First-principles data

## reaction Ru(chd)* + O* → Ru(cyclo[CH2CHCHCHCHCH])* + OH* on Ru(10-15), chd: 1,3-cyclohexadiene
RPBE//rev-vdW-DF2 results
remark: this method puts whole depositions too far uphill
reaction energy at infinite separation of the adsorbed species: -0.08 eV

## decomposition of the PO adsorbate to O and P adatoms on aluminum-terminated Al3Ti(110)
harmonic transition-state theory on RPBE//rev-vdW-DF2 results
remark: the saddle is mainly another motion than the bond's breaking
log10 of the rate constant of the forward reaction in s⁻¹ at 200 °C: 11.3
log10 of the rate constant of the forward reaction in s⁻¹ at 300 °C: 11.5
log10 of the rate constant of the forward reaction in s⁻¹ at 400 °C: 11.7
log10(k_rev/s⁻¹) at 300 °C, per site at unit coverages: -2.5

## the gas-phase reaction Si(SiMe3)(OMe)3 → Si(OMe)3 + SiMe3
a collision-limit estimate on PBE0-D3(BJ) results
remark: not checked against measurements
log10 of an upper bound on the high-pressure rate constant in s⁻¹ at 200 °C: -17.0
log10 of an upper bound on the high-pressure rate constant in s⁻¹ at 300 °C: -10.7
log10 of an upper bound on the high-pressure rate constant in s⁻¹ at 400 °C: -6.2

## B in place of one Si atom in the top plane of the Co/Si-terminated CoSi2(110) surface
rev-vdW-DF2 results
vertical position of B above the clean surface's outermost atoms: -0.59 Å
distance of B from the ideal lattice position: 0.67 Å
B–Co nearest-neighbour distance: 2.03 Å
B–Si nearest-neighbour distance: 2.31 Å
QTAIM charge of B: -0.24 e
greatest distance moved by a host atom: 0.17 Å

## reaction of adsorbed AlH(CH3)2I with adsorbed TiI3 to give adsorbed Ti(CH3)I3 and adsorbed AlH(CH3)I on Al-terminated γ-TiAl(110)
rev-vdW-DF2 results
remark: this method missed its lab check; an adsorbate has partly split; only an estimate, as no saddle converged
activation energy relative to the separately adsorbed reactants: 0.24 eV

## one Sr atom on free-standing monolayer 1H-TaS2 with one Ta vacancy, where it lands
rev-vdW-DF2 results
atoms-in-molecules (AIM) charge on Sr: 1.49 e
atomic moment of strontium by Hirshfeld analysis: 0.00 Bohr magnetons
net spin moment: 0 Bohr magnetons
shortest Sr–S interatomic distance: 2.67 Å

## the reaction Mo(cyclo[CCHCHCHCHCH])* → Mo* + cyclo[CCHCHCHCHCH]* on Mo(321) precovered with 7.2 C per nm², 1.11 nm² cell
r²SCAN+rVV10//rev-vdW-DF2 results
remark: this method puts whole depositions too far uphill; the surface itself rearranges; the layer rearranges into a higher form than its reference, and a lower one may exist
reaction energy at infinite separation of the adsorbed species: -0.29 eV

## amorphous HfO2 film with TiN(001) top and bottom electrodes, O atom (bonded to 3 Hf at 2.12 to 2.42 Å and 1 Ti at 2.14 Å; 2.5 Å from the defect's centre; 2.2 Å into the amorphous HfO2 from the electrode's outer plane) at an O vacancy (4.3 Å into the amorphous HfO2 from the electrode's outer plane) in a stack
r²SCAN ΔSCF results
remark: atoms' shifts narrowly missed their lab check; one small model of the interface; the stack has a lower, rebuilt form; the oxide's binding energies are probably too high
O 1s binding energy relative to the Fermi level, calibrated to one measured line: 530.98 eV

## a-Si3N4 with 4.3 NH2/nm² and 4.3 NH/nm², reaction N-H* + HfCp(NMe2)3 → N-Hf(C5H5)(NMe2)2* + HNMe2 (HfCp(NMe2)3 = (cyclopentadienyl)tris(dimethylamido)hafnium) at a full inhibitor layer of butanal (bound by butanal → C4H8O*; 0.9 per nm²), 1.16 nm² cell
HSE06-D3(BJ)//r²SCAN+rVV10 results
remark: not checked against measurements; its edge-sharing tetrahedra may be unusually reactive; one patch of a glass that a learned potential made; the slab has a lower form
energy of the transition state with respect to the separated reactants: -0.49 eV
activation energy from the adsorbed state: 0.79 eV
transition-state destabilization by the inhibitor (positive if raised), inhibited minus uninhibited surface at their respective best sites: 0.11 eV
energy of the adsorbed products relative to the separated reactants: -1.12 eV
E(separated products) − E(separated reactants): -0.95 eV

## clean tungsten (110) surface, reaction [C2H3O2]* + HfCp2Cl2 → Cl* + [C2H3O2]Hf(C5H5)2Cl* (HfCp2Cl2 = dichlorobis(cyclopentadienyl)hafnium) at a full inhibitor layer of acetic acid (bound by AcOH → C2H3O2* + ½ H2; 7.4 per nm²), 1.48 nm² cell, gas at 10 Pa
transition-state theory on rev-vdW-DF2//r²SCAN+rVV10 results
remark: not checked against measurements; from a constrained structure, not a true saddle; with estimated vibrations
k_B T² d ln k/dT for the reaction from the adsorbed state at 250 °C: 5.52 eV
log10 of the forward rate constant from the adsorbed state (s⁻¹) at 250 °C: -41.2
lg of the reactive collision probability at the surface at 250 °C: -55.5

## V8O [P42/mnm]
rev-vdW-DF2 results
remark: not checked against measurements; open d shells are described poorly without a U
formation energy: -0.52 eV/atom

## amorphous HfO2 with 6.7 OH per nm², reaction O-H* + HfCp2Me2 → O-Hf(C5H5)2Me* + CH4 (HfCp2Me2 = bis(cyclopentadienyl)dimethylhafnium) at a full inhibitor layer of acetylacetone (enol) (bound by Hacac + OH* → C5H7O2* + H2O; 3.3 per nm²), 1.19 nm² cell, gas at 10 Pa
transition-state theory on HSE06-D3(BJ)//r²SCAN+rVV10 results
remark: not checked against measurements; a spectator ligand has slipped on or left its metal; a surface atom is drawn up, over an unknown barrier; an unconfirmed saddle; one patch of a glass that a learned potential made; with estimated vibrations
log10 of the site-normalized net reaction rate in s⁻¹ at 150 °C, with competing channels neglected: -24.0
log10 of the site-normalized net reaction rate in s⁻¹ at 250 °C, with competing channels neglected: -19.9
log10 of the site-normalized net reaction rate in s⁻¹ at 350 °C, with competing channels neglected: -17.2

## elemental silicon, Al_Si–Ga_Si, charge -1, spin 1/2, about C3v symmetry, nucleus: Ga with 3 Si at 2.37 Å and 1 Al at 2.60 Å, part of the defect and with the most spin
r²SCAN on HSE06 geometries results
remark: the isotropic part lacks core polarization; in a test radical the isotropic part was over 25% off the all-electron value
⁶⁹Ga isotropic hyperfine coupling: -26.8 MHz
⁶⁹Ga anisotropic hyperfine parameter b (A∥ = a + 2b): 85.3 MHz

## hexagonal 2H-MoS2 (P63/mmc) with Mo sites 4.17% occupied by Nb (7.7×10²⁰ dopants/cm³), bulk layered crystal, periodic array of neutral dopants, at the undoped r2SCAN+rVV10 lattice, no spin-orbit coupling
LAK on r²SCAN+rVV10 geometries results
remark: not checked against measurements
band velocity renormalization v/v_undoped at the Fermi surface (corrected for Brillouin-zone folding): 0.97
unfolded spectral weight at the Fermi level: 88 %
Nb-derived fraction of the band at the Fermi level E_F: 5.3 %
projection of the pristine host band onto the atom the dopant replaces, at the Fermi surface: 2.9 %

## rock salt GaN with Ca on 8.33% of the cation sites and Hf on 8.33% of the cation sites, stress-free, one quasi-random Ga40Ca4Hf4N48 cell
PBEsol results
remark: not checked against measurements
a: 4.321 Å

## the reactant complex of the gas-phase protolysis NiCl2 + CH3OH → Ni(CH3O)Cl + HCl, triplet
ωB97X-D3(BJ) results
H-Cl internuclear distance for the bond formed in going from reactants to products: 2.74 Å
H–Cl Mayer BO (bond made in the reaction): 0.03